Calculations on interstitial Ti in ordered Ge$_{0.25}$Si$_{0.75}$ (#115) (atomically ordered alloy) with r2SCAN with HSE06 band edges (remark: a lower state may be missing; less sure for a partly filled d or f shell; a charge may not be stable; this method missed its lab check) yield a transition level above valence band (+2/+1) of 0.12 eV and a transition level below conduction band (+2/+1) of 0.80 eV.

With scalar-relativistic r2SCAN, we obtain for an isolated system of one neutral yttrium atom and one neutral silver atom (lowest-energy state found, with respect to the isolated atoms) (remark: not checked against measurements) an interaction energy (0.3 Å apart) of 10849.2 eV, an interaction energy (0.35 Å apart) of 7415.4 eV, an interaction energy (0.4 Å apart) of 5210.7 eV, an interaction energy (0.45 Å apart) of 3669.3 eV, an interaction energy (0.5 Å apart) of 2665.3 eV and an interaction energy (0.6 Å apart) of 1519.4 eV.

With r2SCAN+rVV10, we obtain for the band of the torsion of CH3 bonded to N (mixed with the rock of CH3 bonded to N; one mode per cell) at the reacting site before the step O-H* + O-Hf(C5H5)(NMe2)2* → (O)2Hf(C5H5)(NMe2)* + HNMe2 (earlier: HfCp(NMe2)3 binds at O-H and loses NMe2 as HNMe2) on amorphous SiO$_2$ with a surface OH density of 4.1 nm⁻² (lateral cell size 1.5 nm²) (remark: not checked against measurements; one small patch, and a learned potential made the glass) an infrared intensity (per cell, field normal to the surface) of 1.4 km/mol.

With PBE0-D3(BJ) on r2SCAN+rVV10 geometries, we obtain for one He atom in carbon-doped oxide (SiCOH) with two CH3 for every three Si (amorphous Si$_{27}$C$_{18}$O$_{45}$H$_{54}$ model) (remark: not checked against measurements; the glass is a bond-switching model; in some cells the gas only turns or shifts at the saddle, or a lower path may be missing, or what the saddle joins is unconfirmed, or the barrier is only a lower bound for its path) a barrier to permeation (highest point of the easiest path through the glass, relative to the free gas, median over 5 cells) of 0.06 eV and a barrier to diffusion (highest point of the easiest path through the glass, relative to the lowest site, median over 5 cells) of 0.11 eV.

Calculations on an O atom (bonded to 2 In and 1 Ga; to 2 In, 1 Ga and 1 Zn without the defect; 2.78 Å from the defect) at an O vacancy holding one H (charge -1; as H on metal; the missing O was bonded to 1 In, 1 Ga and 1 Zn; nearest metals In at 1.7 Å, Ga at 1.8 Å, Zn at 2.1 Å, Zn at 2.8 Å and Ga at 3.1 Å) in InGaZnO$_4$ quenched into the amorphous state at 3 K ps⁻¹ with r²SCAN (remark: such values missed their lab check; a learned potential made the glass; metals trap two of the electrons, and in HSE06 such forms are almost never as stable as charge +1) yield a quadrupole coupling C_Q of ¹⁷O of 4.94 MHz and a field-gradient asymmetry η of 0.44.

With r²SCAN, we obtain for an O atom (bonded to 2 In and 2 Zn; 2.69 Å from the defect) at an O vacancy (charge 0; the missing O was bonded to 4 In; nearest metals In at 1.7 Å, In at 2.2 Å, In at 2.3 Å, In at 2.6 Å and Zn at 3.1 Å) in amorphous In-Zn oxide (In:Zn = 1:1) (remark: not checked against measurements; a learned potential made the glass; includes a lasting rearrangement of the glass; with the core hole its sign may differ) an initial-state O 1s binding-energy shift (relative to its element's mean in the defect-free film) of 0.51 eV and an initial-state O 1s binding-energy shift (relative to the same atom without the defect) of 0.09 eV.

With r2SCAN ΔSCF, we obtain for Hf-site Pd in monoclinic HfO$_2$ (charge -2, atom: O with 1 Pd at 1.97 Å and 2 Hf at 1.99 to 2.12 Å, 2.0 Å from the defect) (remark: such values missed their lab check) a core-level O 1s binding-energy shift (relative to the same site in the perfect crystal) of -0.54 eV, a core-level O 1s binding-energy shift (relative to the mean over O's sites in the perfect crystal) of -0.79 eV, an initial-state part of the O 1s shift (relative to the same site in the perfect crystal) of -0.25 eV and a final-state (screening) part of the O 1s shift (relative to the same site in the perfect crystal) of -0.29 eV.

Calculations on a slab model of the monoclinic Hf$_{0.5}$Zr$_{0.5}$O$_2$ (100) surface (P21/c, free-standing, 6 cation layers) (layered Hf/Zr ordering, 1 adsorbed NH$_3$ per face, 27 Å² surface cell) with r2SCAN+rVV10 (remark: not checked against measurements) yield a change from the bulk in the spacing between cation layers 1 and 2 (counted from the surface, mean of both faces) of -1.5 %, a change from the bulk in the spacing between cation layers 2 and 3 (counted from the surface, mean of both faces) of 0.2 % and a change from the bulk in the spacing between cation layers 3 and 4 (counted from the surface, mean of both faces) of -0.3 %.

Calculations on Mo-site Ag in 2H-MoS$_2$ with HSE06 (remark: this charge state isn't settled) yield a distance from the Ag atom to its nearest neighbour, S (charge -5) of 2.52 Å and a displacement of the Ag atom from the lattice site (charge -5) of 0.24 Å.

Calculations on diffusion of the Ni self-interstitial along the coincidence interface of NiAl(110) with Ru(0001) (matched at 8:15 surface cells, rotated by 30°, Ru strained by -0.2% and -2.2%) with RPBE (remark: the same calculation in r2SCAN missed its lab check; an idealized interface; may depend on the cell's width) yield a migration barrier (along [1-10]) of 1.26 eV.

Calculations on ZrO$_2$:Mg (3.12 cat%) in the monoclinic P21/c phase with compensating V_O on 1.56% of sites (cell and ions relaxed to zero stress, single Zr$_{31}$MgO$_{63}$ SQS cell) with r2SCAN+rVV10 (remark: not checked against measurements) yield a mean optical permittivity of 4.80.

Calculations on the reaction Si3H8(g) + H* → SiH3* + Si2H6(g) (exchange with a surface group; the molecule's Si atom gives one of its own H atoms to the leaving group, and takes the surface's) at a surface Si atom on H-terminated Si(001)-(2×1) (2.36 nm² slab cell) with r2SCAN+rVV10 (remark: not checked against measurements) yield an adsorption energy before reaction (negative if bound) of -0.43 eV, a reaction energy (from the separated reactants to the separated products) of -0.23 eV, a reaction energy (from the separated reactants to the adsorbed products, before desorption) of -0.50 eV and a desorption energy of the gaseous product of 0.27 eV.

Calculations on H interstitial in an amorphous In-Zn mixed oxide (In:Zn = 2:1 by moles of metal) (168-atom model no. 6) with HSE06 (remark: a learned potential made the glass; not checked against measurements; the RPA puts such levels lower in energy) yield a transition level below conduction band (+1/-1, between each charge's most stable site, counting only the hydride at -1) of -1.23 eV and a transition level below conduction band (+1/-1, between each charge's most stable site) of -0.88 eV.

With ωB97X-D3(BJ), we obtain for gaseous AlMeF2⁻ (doublet, anion of: difluoro(methyl)aluminium) a Hirshfeld charge on the Al atom of 0.12 e, a Hirshfeld charge on the methyl ligand of -0.34 e, a Hirshfeld charge on each F atom of -0.39 e, a Hirshfeld spin population on the Al atom of 0.80, a Hirshfeld spin population on the methyl ligand of 0.12 and a Hirshfeld spin population on each F atom of 0.04.

Calculations on Al$_{0.67}$Sc$_{0.33}$N in the flat-layer P6_3/mmc-type hexagonal structure (planarity imposed), with Mg on 2.08% and Ti on 2.08% of cation sites (cell and ions relaxed to zero stress, single Al$_{30}$Sc$_{16}$TiMgN$_{48}$ SQS cell) with LDA (remark: not checked against measurements) yield a lattice constant a of 3.416 Å and a lattice constant c of 4.233 Å.

With PBE0-D3(BJ), we obtain for gaseous ReI6 (remark: a species has a lower, rearranged form) a dipole moment of 0.63 D, a HOMO energy of -7.05 eV, a calculated HOMO-LUMO gap of 1.70 eV, a zero-point energy of 8.5 kJ/mol, a standard entropy at 298 K of 541 J/(mol K) and a harmonic wavenumber of the strongest infrared band of 179 cm-1.

With PBEsol + Kubo-Greenwood, we obtain for randomly placed Al atoms on Sc sites in Al2Sc (Fd-3m) (5.9 per 100 lattice sites, or 18% of the Sc sites, atoms at rest, averaged over directions) (remark: not checked against measurements) a residual resistivity of 69.1 μΩ cm and a residual resistivity per defect concentration of 12 μΩ cm per % of sites.

Calculations on the gas-phase EI fragmentation TiClBr$_3$ + e⁻ → [TiBr$_3$]⁺ + Cl + 2e⁻ with r2SCAN-D4//ωB97X-D3(BJ) (remark: not checked against measurements) yield a thermochemical threshold energy at 0 K of 12.53 eV.

With r2SCAN+rVV10, we obtain for a polar tetragonal (P4mm) BaTiO$_3$(001) slab between the (001) faces of two short-circuited platinum electrodes (21 cation planes thick, ending in TiO2, fcc Pt strained to fit the film, abrupt single-domain model) (remark: not checked against measurements; carriers spilled into the film in r2SCAN+rVV10, so barriers and fields reflect a pinned band edge, not the interface) an out-of-plane electric field in the film (negative if it opposes the polarization) of -1.5 MV/cm.

With TASK on r2SCAN geometries, we obtain for heavily lutetium-doped ZnO (P63mc, 6.25% of the zinc replaced, 2.6×10²¹ dopant atoms/cm³) (periodic dopants in the neutral charge state, lattice vectors of the r2SCAN-relaxed undoped host, spin-orbit effects omitted) (remark: the same calculation in HSE06 missed its lab check) an optical effective mass along c (undoped host with as many electrons in rigid bands) of 0.545 m_e and an optical effective mass perpendicular to c (undoped host with as many electrons in rigid bands) of 0.567 m_e.

Calculations on one He atom in phosphosilicate glass (P/Si molar ratio 0.125, simulated as Si$_{32}$P$_4$O$_{74}$) with r2SCAN+rVV10 (remark: not checked against measurements; the glass is a bond-switching model) yield a solution energy at the lowest site (from the free gas, negative if bound, median over 5 cells) of -0.04 eV and a solution energy at the lowest site with zero-point energy (from the free gas, negative if bound, median over 5 cells) of -0.03 eV.

With r²SCAN, we obtain for Be-doped wurtzite ZnO with Be on 41.7% of cation sites (cell and ions relaxed to zero stress, single Zn$_{28}$Be$_{20}$O$_{48}$ SQS cell) (remark: the same calculation in r2SCAN+rVV10 missed its lab check) an optical permittivity perpendicular to c of 3.62 and an optical permittivity along c of 3.71.

Calculations on a single Cu adatom on W(110) with Cu in a quarter of its top layer with transition-state theory on PBEsol with r2SCAN+rVV10's prefactor (remark: not checked against measurements; the added element's arrangement is assumed) yield a rate per path of hopping in the easiest direction (25 °C) of 59000 s⁻¹, a rate per path of hopping in the easiest direction (100 °C) of 2e+06 s⁻¹, a rate per path of hopping in the easiest direction (250 °C) of 1.1e+08 s⁻¹ and a rate per path of hopping in the easiest direction (400 °C) of 1.1e+09 s⁻¹.

Calculations on perovskite SrTiO$_3$ with 3 Sr replaced by Ba in a supercell of 4 formula units (lowest arrangement found, (110) film clamped to the lattice of SrRuO3, space group Pmm2, pseudocubic axes a ≤ b) with PBEsol (remark: not checked against measurements; for one orientation of the dopants) yield a lattice constant a of 3.956 Å, a lattice constant b of 3.956 Å, a lattice constant c of 3.900 Å, a volume per formula unit of 61.02 Å³, a mean bond angle at the anions that join octahedra of 173.8 degrees and a largest deviation of a cell angle from 90° of 1.6 degrees.

Calculations on the reaction Zr* + 4 F* + CH4(g) → Zr vacancy + ZrF3(CH3)(g) + HF(g) at a top Zr atom (originally bonded to 6 F) on β-ZrF$_4$ ($\bar{1}$11) surface (lateral cell area of 1.80 nm²) with ωB97M-V//r2SCAN+rVV10 (remark: r2SCAN+rVV10 missed its lab check on which materials etch) yield an overall reaction energy per atom removed of 5.07 eV.

Calculations on an isolated 1.46 nm thick (100) slab of PtAl (#198) (slab of 12 atomic layers ending in Al/Pt on each side, both truncated 0.92 Å above the next Al/Pt plane, 300 K, current flow along the in-plane <100> axis of higher conductance) with r²SCAN (remark: not checked against measurements) yield a ballistic conductance per width (Fermi level shifted by -0.2 eV) of 4.88 G₀/nm, a ballistic conductance per width (Fermi level shifted by -0.1 eV) of 5.36 G₀/nm, a ballistic conductance per width (Fermi level shifted by +0.1 eV) of 5.33 G₀/nm and a ballistic conductance per width (Fermi level shifted by +0.2 eV) of 6.13 G₀/nm.

With r²SCAN, we obtain for an In atom (neighbours O at 2.02, 2.08, 2.08, 2.11 and 2.31 Å; nearest metal Ga at 3.05 Å; 4.03 Å from the defect) at an O vacancy (charge +1; the missing O was bonded to 2 In, 1 Ga and 1 Zn; nearest metals Ga at 1.6 Å, In at 2.2 Å, In at 2.3 Å, Zn at 2.6 Å and Ga at 3.2 Å) in amorphous In-Ga-Zn-O (In:Ga:Zn = 3:1:1) (remark: a learned potential made the glass; the structure isn't a minimum in HSE06; it may ionize in a larger cell; this form is never the stable one in HSE06) a net s spin on the atom (in its PAW sphere) of 0.003 electrons, a net p spin on the atom (in its PAW sphere) of 0.000 electrons and a net d spin on the atom (in its PAW sphere) of 0.000 electrons.

With LDA, we obtain for rutile TiO2 with 2 Al for Ti and 1 O vacancy in 16 formula units (lowest arrangement found, (110) film clamped to the lattice of IrO2, space group Cm, the ideal rutile cell's axes a ≤ b) (remark: the same calculation in PBEsol on the r2SCAN+rVV10 structure missed its lab check; the rutile cell can't hold a distortion that may lower it; for one orientation of the dopants) an optical permittivity along a of 6.41, an optical permittivity along b of 6.41 and an optical permittivity along c of 6.88.

With PBEsol, we obtain for Hf$_{0.5}$Zr$_{0.5}$O$_2$:Sc,W (6.25 and 3.12 cat%, respectively) in the monoclinic P21/c phase (cell and ions relaxed to zero stress, single Zr$_{15}$Hf$_{14}$Sc$_2$WO$_{64}$ SQS cell) (remark: not checked against measurements) a mean optical permittivity of 5.21.

With RPBE//rev-vdW-DF2, we obtain for SiF2 adsorbed on Si-terminated PtSi(011) (axes b < a < c) (remark: the same calculation in rev-vdW-DF2 missed its lab check on binding energies) a harmonic free energy of adsorption at 10 Pa (200 °C) of -0.14 eV, a harmonic free energy of adsorption at 10 Pa (300 °C) of 0.11 eV and a harmonic free energy of adsorption at 10 Pa (400 °C) of 0.37 eV.

Calculations on an O vacancy near the interface of amorphous Al2O3 on amorphous InGaZnO4 (6.4 Å into the amorphous InGaZnO4 from interface 1, total charge +1, reaction: H in the O vacancy → the vacancy + H on a nearby anion) with HSE06 + transition-state theory with a kT/h prefactor (remark: one path at one site in one model; an end point may not be fully relaxed; may include a change elsewhere in the stack; the path dips below its start; not checked against measurements) yield a log10 of the zero-point-corrected forward rate per second (at 125 °C) of 1.7 and a log10 of the zero-point-corrected forward rate per second (at 400 °C) of 6.5.

With scalar-relativistic MP2, we obtain for an isolated system of one neutral nitrogen atom and one neutral xenon atom (lowest-energy state found, with respect to the isolated atoms) (remark: not checked against measurements) an interaction energy (0.5 Å apart) of 790.7 eV, an interaction energy (0.6 Å apart) of 453.5 eV, an interaction energy (0.7 Å apart) of 277.0 eV, an interaction energy (0.8 Å apart) of 177.6 eV, an interaction energy (0.9 Å apart) of 116.3 eV and an interaction energy (1 Å apart) of 74.35 eV.